Calculated properties

Within B2GP-PLYP-D3(BJ)//ωB97X-D3(BJ), the gas-phase dissociation SiMe2(OSiMe3) → SiMe2 + OSiMe3 (remark: not checked against measurements) is found to have a bond dissociation energy at 0 K of 4.69 eV.
the gas-phase reaction SiCl3(CH2CH2CH3) + Si(CH3)(OSiH3)3 → SiCl2(CH3)(CH2CH2CH3) + SiCl(OSiH3)3 (second reactant: a molecular model of a methyl; surface modeled: a low-k organosilicate) was studied in transition-state theory with Eckart tunneling on ωB97M-V//ωB97X-D3(BJ) (remark: not checked against measurements), where its log10 of the rate constant in cm³ molecule⁻¹ s⁻¹ (100 °C, high-pressure limit) equals -55.2, its log10 of the rate constant in cm³ molecule⁻¹ s⁻¹ (200 °C, high-pressure limit) equals -47.2, its log10 of the rate constant in cm³ molecule⁻¹ s⁻¹ (300 °C, high-pressure limit) equals -41.9 and its log10 of the rate constant in cm³ molecule⁻¹ s⁻¹ (400 °C, high-pressure limit) equals -38.2.